DFT results

Crystal & System & Theory & Remark & s-channel spin population in the atom's projector augmented-wave sphere [electrons] & p-projected spin density integrated over the atomic PAW sphere [electrons] \\
\hline
amorphous 2:3:1 indium-gallium-zinc oxide & O atom (neighbours Ga at 1.86 Å (which has 3 O), Ga at 1.87 Å (4 O), In at 2.18 Å (5 O); 2.92 Å from the defect) at an O vacancy with one H 2.3 Å away (charge 0; as H on metal; the missing O was bonded to 2 Ga and 1 Zn; the metals nearest to the vacant site are Ga at 1.6 Å, Zn at 2.6 Å, Ga at 2.9 Å, Zn at 3.4 Å and Ga at 3.4 Å) & DFT-r2SCAN & a learned potential made the glass; this form is never the stable one in HSE06 & 0.009 & 0.053 \\